DFT results

LDA+U, by the generalised Bloch theorem run on Mn3 O6 W1 (space group R-3) (remark: with a gain too small to trust) finished: pitch length of the magnetic spiral calculated with the generalized Bloch theorem = 21 Å